Calculated properties

DFT-PBEsol predicts that a P atom occupying a Bi lattice site (PBi) in monoclinic Y4GeBiSe2 (P2/m) (1 in 4) has a substitution energy of -1.88 eV.
AM05 gives monoclinic Ta3V2S8 (C2/m) a magnetic moment of 0.19 μB/atom.